Calculations on HfCl4 adsorbed on a full inhibitor layer of butylphosphonic acid (bound by BuPO3H2 → PC4H10O3* + ½ H2; 5.4 per nm²), less one molecule per cell, on clean cobalt (0001) surface (slab cell with a surface area of 1.47 nm²) with r2SCAN+rVV10 (remark: not checked against measurements) yield a molecular adsorption energy (negative if bound) of -0.45 eV. Calculations on the reaction MoOF4 → MoOF3* + F* at a full inhibitor layer of butanethiol (bound by BuSH → C4H9S* + ½ H2; 6.1 per nm²) on clean tungsten (110) surface (slab cell with a surface area of 1.48 nm²) with optB88-vdW//r2SCAN+rVV10 (remark: not checked against measurements; the top may be a constrained point on the way into the layer) yield a transition-state energy relative to the separated reactants of 0.71 eV and a ΔE‡ shift of the TS level by the inhibitor (inhibited − uninhibited, best site on each) of 4.26 eV. Calculations on aniline adsorbed on bare CoSi2(111), ending in a Si-Co-Si trilayer (1.10 nm² cell) with RPBE//r2SCAN+rVV10 (remark: not checked against measurements) yield a molecular adsorption energy (negative if bound) of -0.05 eV. With transition-state theory on HSE06-D3(BJ)//r2SCAN+rVV10, we obtain for the reaction O-H* + MoCl5 → O-MoCl4* + HCl at a full inhibitor layer of (dimethylamino)trimethylsilane (bound by SiMe3(NMe2) + H* → SiC3H9* + C2H7N; 2.5 per nm²), less one molecule per cell, on OH-terminated α-cristobalite SiO2(101) (single silanols, 4.9 OH/nm²) (surface cell area 1.63 nm², p = 10 Pa) (remark: not checked against measurements; an unconfirmed saddle; with estimated vibrations) a lg(r_net / s⁻¹) per site, competing pathways excluded, T = 250 °C of 1.1, a lg(r_net / s⁻¹) per site, competing pathways excluded, T = 400 °C of 0.4 and a lg(r_net / s⁻¹) per site, competing pathways excluded, T = 550 °C of 0.0. With transition-state theory on rev-vdW-DF2//r2SCAN+rVV10, we obtain for the reaction F* + MoCl5 → Cl* + MoFCl4 on F-terminated amorphous Al2O3 (7.2 F nm⁻²) (surface cell area 1.11 nm², p = 10 Pa) (remark: this method missed its lab check on sticking probabilities; includes a rearrangement of the surface; one patch of a glass that a learned potential made; other bonds change too; the adsorbed molecule has a nearly broken bond; the slab has a lower form; with estimated vibrations) an Arrhenius activation energy of the reaction from the adsorbed state at 250 °C of 0.35 eV, a log10 of the rate constant from the adsorbed state in s⁻¹ at 250 °C of 8.7 and a log10 of the gross forward rate per site in s⁻¹ at 250 °C, not corrected for the reverse reaction of 4.1. With r2SCAN+rVV10, we obtain for the reaction C4H9S* → C4H8 + S* + H* at a full inhibitor layer of butanethiol (bound by BuSH → C4H9S* + H*; 0.8 per nm²) on pristine amorphous HfO2 (slab cell with a surface area of 1.19 nm²) (remark: this method missed its lab check on layers' densities and losses; one patch of a glass that a learned potential made) an energy barrier to reaction of 2.44 eV, a reaction energy excluding product desorption of 0.74 eV, an overall reaction energy to the desorbed, non-interacting products of 1.32 eV and a reaction energy for desorption of the gaseous product of 0.58 eV. Calculations on H2O adsorbed on a full inhibitor layer of (dimethylamino)trimethylsilane (bound by SiMe3(NMe2) + H* → SiC3H9* + C2H7N; 2.8 per nm²) on model of the native oxide film on cobalt, wurtzite CoO(0001) with bridging OH at a surface density of 5.7 nm⁻² (slab cell with a surface area of 1.40 nm²) with r2SCAN+rVV10 (remark: this method missed its lab check on layers' densities and losses; includes a rearrangement of the surface) yield a molecular adsorption energy (negative if bound) of -0.56 eV. With transition-state theory on optB88-vdW//r2SCAN+rVV10, we obtain for the reaction [C2H6N]* + RuCpEt(CO)2 → [C2H6N]Ru(C5H5)Et(CO)* + CO (RuCpEt(CO)2 = dicarbonyl(cyclopentadienyl)(ethyl)ruthenium) at a full inhibitor layer of bis(dimethylamino)dimethylsilane (bound by SiMe2(NMe2)2 → SiC4H12N* + C2H6N*; 1.1 per nm²) on bare TiN(100) (1.78 nm² cell, gas at 10 Pa) (remark: not checked against measurements; an unconfirmed saddle; its electronic state is in doubt; with estimated vibrations) a lg(r_net / s⁻¹) per site, competing pathways excluded, T = 150 °C of -19.7, a lg(r_net / s⁻¹) per site, competing pathways excluded, T = 250 °C of -16.4 and a lg(r_net / s⁻¹) per site, competing pathways excluded, T = 350 °C of -14.0. With r2SCAN+rVV10, we obtain for the reaction C6H9* + H2 → BuCCH + H* at a full inhibitor layer of 1-hexyne (bound by BuCCH → C6H9* + ½ H2; 6.1 per nm²) on bare Cu(111) (1.48 nm² cell) a d_TS(H–C) of the bond formed in the reaction of 1.37 Å, a transition-state distance of the cleaved H-H bond of 1.11 Å, a C-Cu interatomic distance at the TS geometry (min. of 3 bonds broken in the reaction) of 2.02 Å, a longest carbon–copper distance in the transition state among the 3 such bonds broken in the reaction of 2.73 Å, a lower bound on the saddle-point imaginary frequency of 1233 cm^-1 and a ΔZPE‡ relative to the separated reactants of 0.01 eV. Calculations on the reaction MoCl5 → MoCl4* + Cl* at a full inhibitor layer of FC6H4NH2 (bound by FC6H4NH2 → C6H5NF* + ½ H2; 2.6 per nm²) on bare Mo(110) (1.54 nm² cell, gas at 10 Pa) with transition-state theory on optB88-vdW//r2SCAN+rVV10 (remark: not checked against measurements; from a constrained structure, not a true saddle; other bonds change too; the adsorbed precursor is ionized, so this holds only at about one per cell; the inhibitors move aside, over an unknown barrier; with estimated vibrations) yield a lg(r_net / s⁻¹) per site, competing pathways excluded, T = 250 °C of 4.1, a lg(r_net / s⁻¹) per site, competing pathways excluded, T = 400 °C of 3.9 and a lg(r_net / s⁻¹) per site, competing pathways excluded, T = 550 °C of 1.2. Calculations on the reaction HfCl4 → HfCl3* + Cl* at a full inhibitor layer of (dimethylamino)trimethylsilane (bound by SiMe3(NMe2) + H* → SiC3H9* + C2H7N; 2.8 per nm²), less one molecule per cell, on hydroxylated wurtzite ZnO(0001), with 5.6 bridging OH per nm² (1.44 nm² cell, gas at 10 Pa) with transition-state theory on HSE06-D3(BJ)//r2SCAN+rVV10 (remark: not checked against measurements; the polar slab has an unscreened field; the product can fall back, so it assumes a further step that takes 1 s; with estimated vibrations) yield a lg(r_net / s⁻¹) per site, competing pathways excluded, T = 150 °C of -4.9, a lg(r_net / s⁻¹) per site, competing pathways excluded, T = 250 °C of -3.8 and a lg(r_net / s⁻¹) per site, competing pathways excluded, T = 350 °C of -3.1. With transition-state theory on optB88-vdW//r2SCAN+rVV10, we obtain for the reaction [C4H9S]* + MoO2Cl2 → Cl* + [C4H9S]MoO2Cl* at a full inhibitor layer of butanethiol (bound by BuSH + OH* → C4H9S* + H2O; 3.0 per nm²) on hydroxylated monoclinic ZrO2(-111) with 4.5 bridging OH nm⁻² (surface cell area 1.33 nm², p = 10 Pa) (remark: not checked against measurements; from a constrained structure, not a true saddle; in the adsorbed product the ligand only bridges to the surface; no saddle was found; the product can fall back, so it assumes a further step that takes 1 s; with estimated vibrations) a lg(r_net / s⁻¹) per site, competing pathways excluded, T = 250 °C of 1.7, a lg(r_net / s⁻¹) per site, competing pathways excluded, T = 400 °C of 1.1 and a lg(r_net / s⁻¹) per site, competing pathways excluded, T = 550 °C of -1.5.